Computed values

Zn₂Pd₄Mg₃ (P3̄m1) by BEEF-vdW -> density of states within about 0.2 eV of the Fermi level 0.349 states/eV per atom
RuLaP (P4/nmm) by r²SCAN -> density of states within about 0.2 eV of the Fermi level 0.276 states/eV per atom
AgV₂ (Fmmm) by optB88-vdW -> density of states within about 0.2 eV of the Fermi level 0.974 states/eV per atom, mean Fermi velocity 2.679 10⁵ m/s, Drude plasma energy (mean over directions) 4.248 eV, resistivity times mean free path, ρλ (mean over directions) 10.98 10⁻¹⁶ Ω m²
Zn₂SnCdTe₄ (C2/m) by HSE06 -> density of states within about 0.2 eV of the Fermi level 0.117 states/eV per atom
CoPt8 (I4/mmm) by r²SCAN+rVV10 -> density of states within about 0.2 eV of the Fermi level 1.028 states/eV per atom, spin polarisation near the Fermi level -15.86 %, largest spin moment on one atom 2.331 μB
AlB₃N₃Sb (R3m) by MS-PBEl -> density of states within about 0.2 eV of the Fermi level 0.137 states/eV per atom
VSiC₂ (Pmn2₁) by LAK (remark: doubtful: a missing or small moment may come from starting with too little spin, or none) -> density of states within about 0.2 eV of the Fermi level 0.569 states/eV per atom
YHfB₄ (Pmmm) by r²SCAN -> density of states within about 0.2 eV of the Fermi level 0.185 states/eV per atom, shear modulus (Hill average) 199.2 GPa, Young's modulus (Hill average) 452.7 GPa, Poisson's ratio (Hill average) 0.136, longitudinal speed of sound in a polycrystal 7.758 km/s, transverse speed of sound in a polycrystal 5.035 km/s
IrMoSi (Imma) by WC -> density of states within about 0.2 eV of the Fermi level 0.554 states/eV per atom
MoNi6Zn (P4/mmm), on the lattice of MoPd6Zn by AM05 (remark: doubtful: the average over energy may be far from the value at the Fermi level itself, and can even change the other way) -> density of states within about 0.2 eV of the Fermi level 0.683 states/eV per atom
AgNb₂ (P4/nmm) by MS-PBEl -> density of states within about 0.2 eV of the Fermi level 0.796 states/eV per atom
GeSiC (P3m1), under an applied pressure of 6 GPa by PBEsol -> density of states within about 0.2 eV of the Fermi level 0.215 states/eV per atom, Drude plasma energy (mean over directions) 5.163 eV, Drude plasma energy (in the basal plane) 5.377 eV, Drude plasma energy (along c) 4.705 eV, resistivity times mean free path, ρλ (mean over directions) 15.38 10⁻¹⁶ Ω m², resistivity times mean free path, ρλ (in the basal plane) 14.68 10⁻¹⁶ Ω m²
Zn₃LaCd₂ (P6/mmm) by PBEsol -> density of states within about 0.2 eV of the Fermi level 0.414 states/eV per atom, shear modulus (Hill average) 36.73 GPa, Young's modulus (Hill average) 94.53 GPa, elastic constant C11 111.9 GPa, elastic constant C12 57.37 GPa, elastic constant C13 47.20 GPa
CuRu₇ (Fm3̄m) by PBEsol (remark: doubtful) -> density of states within about 0.2 eV of the Fermi level 1.346 states/eV per atom
NbHfGe₂ (Imm2) by PBEsol -> density of states within about 0.2 eV of the Fermi level 0.898 states/eV per atom, mean Fermi velocity 2.518 10⁵ m/s, Drude plasma energy (mean over directions) 3.367 eV, resistivity times mean free path, ρλ (mean over directions) 15.15 10⁻¹⁶ Ω m²
InZnNb₄Hf₄ (Cmmm) by r²SCAN+rVV10 -> density of states within about 0.2 eV of the Fermi level 0.925 states/eV per atom
La₂PTe (P4/mmm) by SCAN -> density of states within about 0.2 eV of the Fermi level 0.375 states/eV per atom, mean Fermi velocity 6.981 10⁵ m/s
SnCu₂Sr (R3̄m) by LDA -> density of states within about 0.2 eV of the Fermi level 0.303 states/eV per atom, mean Fermi velocity 7.319 10⁵ m/s
SnFeMn₂ (F4̄3m) by PBEsol+SOC -> density of states within about 0.2 eV of the Fermi level 0.860 states/eV per atom, largest spin moment on one atom 3.152 μB, largest orbital moment on one atom, in size 0.066 μB
Y₃MgC (Pm3̄m) by PBEsol -> density of states within about 0.2 eV of the Fermi level 1.387 states/eV per atom, shear modulus (Hill average) 34.34 GPa, Young's modulus (Hill average) 88.36 GPa, elastic constant C11 101.9 GPa, elastic constant C12 52.45 GPa, elastic constant C44 42.80 GPa
CuSrO₂ (Cmcm), -2% biaxial strain parallel to (010) by r²SCAN (remark: doubtful: a missing or small moment may come from starting with too little spin, or none) -> density of states within about 0.2 eV of the Fermi level 0.171 states/eV per atom
CoRhMo₂ (Pmmm), under uniaxial strain of +2.4% in the [001] direction by SCAN+rVV10 -> density of states within about 0.2 eV of the Fermi level 0.565 states/eV per atom, mean Fermi velocity 5.045 10⁵ m/s
1T-NbSe₂, under +1.8% shear between [112̄0] and [0001] by BEEF-vdW -> density of states within about 0.2 eV of the Fermi level 0.641 states/eV per atom, mean Fermi velocity 4.262 10⁵ m/s, energy relative to the unstrained cell 0.154 meV/atom, shear stress 0.110 GPa
Sn₂InAu₂Sb (P4̄m2) by SOGGA -> density of states within about 0.2 eV of the Fermi level 0.413 states/eV per atom
Ca2O2Cl3 (C2/m), -3% uniaxial strain along [100] by MN15-L -> density of states within about 0.2 eV of the Fermi level 0.584 states/eV per atom
In₂Sc₄AsTe (Cmmm) by HSE06 -> density of states within about 0.2 eV of the Fermi level 0.556 states/eV per atom
Hf3ScAg4 (I4mm) by AM05 -> density of states within about 0.2 eV of the Fermi level 0.641 states/eV per atom
Ti2AgB2 (Cmmm) by r²SCAN -> density of states within about 0.2 eV of the Fermi level 0.472 states/eV per atom
GaIn₂BSb₄ (Pmm2) by PBEsol -> density of states within about 0.2 eV of the Fermi level 0.071 states/eV per atom, shear modulus (Hill average) 26.74 GPa, Young's modulus (Hill average) 68.65 GPa, Poisson's ratio (Hill average) 0.283, Vickers hardness (empirical estimate) 4.038 GPa, longitudinal speed of sound in a polycrystal 3.896 km/s
SnNi₂Sb (P6̄m2), +1.2% biaxial strain parallel to (0001) by LAK -> density of states within about 0.2 eV of the Fermi level 0.510 states/eV per atom, mean Fermi velocity 6.460 10⁵ m/s, energy relative to the unstrained cell 3.247 meV/atom, mean in-plane stress, positive in tension 2.393 GPa
TiSe (P6₃/mmc), [0001] axis strained by +1%, remaining dimensions unchanged by r²SCAN -> density of states within about 0.2 eV of the Fermi level 0.606 states/eV per atom, mean Fermi velocity 2.416 10⁵ m/s, energy relative to the unstrained cell 1.281 meV/atom, uniaxial stress, positive in tension 2.478 GPa
ZnCaSi (P4/nmm) by PBEsol -> density of states within about 0.2 eV of the Fermi level 0.193 states/eV per atom, shear modulus (Hill average) 41.29 GPa, Young's modulus (Hill average) 101.1 GPa, elastic constant C11 124.0 GPa, elastic constant C12 20.88 GPa, elastic constant C13 39.10 GPa